Calculated properties

1. β-Si3N4(0001) slab with surface densities of 6.0 nm⁻² for Cl and 6.0 nm⁻² for NH, reaction Cl* + MoF6 → F* + MoF5Cl, 1.50 nm² cell, gas at 10 Pa: transition-state theory on optB88-vdW//r²SCAN+rVV10 (remark: r2SCAN+rVV10 missed its lab check on sticking probabilities; with estimated vibrations) log10[k(250 °C)/s⁻¹] for the adsorbed precursor state reacting -5.7
2. a-HfO2 with a surface OH coverage of 6.7 per nm², reaction O-H* + Y(MeCp)3 → O-Y(MeCp)2* + MeCpH (Y(MeCp)3 = tris(methylcyclopentadienyl)yttrium) at a full inhibitor layer of aniline (bound by aniline + OH* → C6H6N* + H2O; 4.2 per nm²), less one molecule per cell,, 1.19 nm² cell, gas at 10 Pa: transition-state theory on rev-vdW-DF2//r²SCAN+rVV10 (remark: not checked against measurements; a surface atom is drawn up, over an unknown barrier; an unconfirmed saddle; one patch of a glass that a learned potential made; with estimated vibrations) log10[k(250 °C)/s⁻¹] for the adsorbed precursor state reacting -10.9
3. bare W(110), reaction [C6H5O]* + Hf(NMe2)4 → NMe2* + [C6H5O]Hf(NMe2)3* (Hf(NMe2)4 = tetrakis(dimethylamido)hafnium) at a full inhibitor layer of phenol (bound by phenol → C6H5O* + ½ H2; 2.7 per nm²), 1.48 nm² cell, gas at 10 Pa: transition-state theory on rev-vdW-DF2//r²SCAN+rVV10 (remark: not checked against measurements; an unconfirmed saddle; with estimated vibrations) log10[k(250 °C)/s⁻¹] for the adsorbed precursor state reacting -3.9
4. bare Ru(0001) surface, reaction [C6H12BO2]* + Ru(EtCp)2 → EtCp* + [C6H12BO2]Ru(EtCp)* (Ru(EtCp)2 = bis(ethylcyclopentadienyl)ruthenium) at a full inhibitor layer of pinacolborane (bound by HBpin → BC6H12O2* + ½ H2; 2.5 per nm²), 1.57 nm² cell, gas at 10 Pa: transition-state theory on optB88-vdW//r²SCAN+rVV10 (remark: not checked against measurements; from a constrained structure, not a true saddle; with estimated vibrations) log10[k(250 °C)/s⁻¹] for the adsorbed precursor state reacting -47.4
5. TiN (100), bare, reaction [C6H6N]* + Ru(cymene)(chd) → [C6H6N]Ru(cymene)* + chd (Ru(cymene)(chd) = (1,3-cyclohexadiene)(p-cymene)ruthenium) at a full inhibitor layer of aniline (bound by aniline → C6H6N* + ½ H2; 4.5 per nm²), 1.78 nm² cell, gas at 10 Pa: transition-state theory on rev-vdW-DF2//r²SCAN+rVV10 (remark: not checked against measurements; from a constrained structure, not a true saddle; with estimated vibrations) log10[k(250 °C)/s⁻¹] for the adsorbed precursor state reacting -50.4
6. α-cristobalite SiO2(101) with 4.9 OCH3 per nm², reaction RuO4 → RuO4* (with its Ru=O added across a bond of the surface's Si, which opens), 1.63 nm² cell, gas at 10 Pa: transition-state theory on optB88-vdW//r²SCAN+rVV10 (remark: r2SCAN+rVV10 missed its lab check on sticking probabilities; with estimated vibrations) log10[k(250 °C)/s⁻¹] for the adsorbed precursor state reacting -7.0
7. AlN(0001), with NH2 on three in four of the top Al atoms and NH3 on the rest, carrying the product of Mo(MeCp)(CO)2(NO) → Mo(MeCp)(CO)(NO)* + CO, reaction Mo(MeCp)(CO)(NO)* + H2 → MoH(CO)(NO)* + MeCpH, 1.00 nm² cell, gas at 10 Pa: transition-state theory on rev-vdW-DF2//r²SCAN+rVV10 (remark: not checked against measurements; the adsorbed and transition states count from slightly different forms of the surface; the polar slab has an unscreened field; the reference surface relaxed to a lower form) log10[k(250 °C)/s⁻¹] for the adsorbed precursor state reacting -3.4
8. bare C54-TiSi2(001), reaction Hf(NMe2)4 → C8H23HfN4* + H* (by C-H scission; Hf(NMe2)4 = tetrakis(dimethylamido)hafnium) at a full inhibitor layer of acetylacetone (enol) (bound by Hacac → C5H7O2* + H*; 2.6 per nm²), 1.57 nm² cell, gas at 10 Pa: transition-state theory on rev-vdW-DF2//r²SCAN+rVV10 (remark: not checked against measurements; the slab has a lower form; with estimated vibrations) log10[k(250 °C)/s⁻¹] for the adsorbed precursor state reacting -7.7, log10 of the fraction of impinging molecules that react at 250 °C -22.1
9. a-WO3 with 4.1 OH/nm² (W native oxide model), reaction O-H* + MoO2Cl2 → O-MoO2Cl* + HCl at a full inhibitor layer of butylphosphonic acid (bound by BuPO3H2 + OH* → PC4H10O3* + H2O; 1.4 per nm²), less one molecule per cell,, 1.46 nm² cell, gas at 10 Pa: transition-state theory on optB88-vdW//r²SCAN+rVV10 (remark: not checked against measurements; a lower path may exist; from a constrained structure, not a true saddle; one patch of a glass that a learned potential made; the constraint may raise the top; with estimated vibrations) log10[k(400 °C)/s⁻¹] for the adsorbed precursor state reacting 8.1
10. native oxide of Co metal (wurtzite CoO(0001) model, 5.7 bridging OH groups per nm²), reaction Ru(cymene)(chd) → Ru(cymene)* + chd (Ru(cymene)(chd) = (1,3-cyclohexadiene)(p-cymene)ruthenium), 1.40 nm² cell, gas at 10 Pa: transition-state theory on HSE06-D3(BJ)//r²SCAN+rVV10 (remark: r2SCAN+rVV10 missed its lab check on sticking probabilities; a higher saddle may lie on the way; a lower path may exist; the saddle covers only part of the step; with estimated vibrations) log10[k(250 °C)/s⁻¹] for the adsorbed precursor state reacting -7.4
11. disordered RuO2 layer on Ru(0001), with 3.8 OH per nm² (a model of ruthenium's native oxide), carrying the product of O-H* + RuO4 → O-RuO3(OH)*, reaction RuO3(OH)* + H2 → RuHO2(OH)2*, 1.57 nm² cell, gas at 10 Pa: transition-state theory on optB88-vdW//r²SCAN+rVV10 (remark: not checked against measurements; its electronic state is in doubt; one patch of a glass that a learned potential made; the reference surface relaxed to a lower form; the surface rearranged as it relaxed; with estimated vibrations) log10[k(250 °C)/s⁻¹] for the adsorbed precursor state reacting 3.3
12. OH-terminated wurtzite ZnO(0001) with a bridging hydroxyl density of 5.6 nm⁻², reaction Hf(NEtMe)4 → Hf(NEtMe)3* + NEtMe* (with further changes of bonds; Hf(NEtMe)4 = tetrakis(ethylmethylamido)hafnium), 1.08 nm² cell, gas at 10 Pa: transition-state theory on HSE06-D3(BJ)//r²SCAN+rVV10 (remark: r2SCAN+rVV10 missed its lab check on sticking probabilities; crowded by its periodic images; includes a rearrangement of the surface; the polar slab has an unscreened field) log10[k(250 °C)/s⁻¹] for the adsorbed precursor state reacting 7.1